## LaNi4Cu (F-43m)
TM results
ΔHf: -0.1 eV/atom
measured: LaNi4Cu (P6/mmm): formation enthalpy = -143.1 kJ/mol (298 K)

## Sn3S3Se2Te (P3m1)
r²SCAN+rVV10 results
ΔHf: -0.4 eV/atom

## CrCu5 (No. 65)
SOGGA results
remark: not the ground state
ΔHf: 0.2 eV/atom

## Y2CS (P63/mmc)
DFT (LDA) results
ΔHf: -1.4 eV/atom

## Pt4Au (No. 87)
DFT-r2SCAN results
ΔHf: 0.0 eV/atom

## Ru3Al2Si (Cmmm)
RPA@r²SCAN results
ΔHf: -0.7 eV/atom

## GaAl2As3 (No. 71)
WC results
remark: doubtful: it includes the strain energy of another functional's geometry
ΔHf: -0.2 eV/atom

## MgCa2S3 (No. 71)
PET-OMAD-S (machine-learned potential) results
ΔHf: -2.0 eV/atom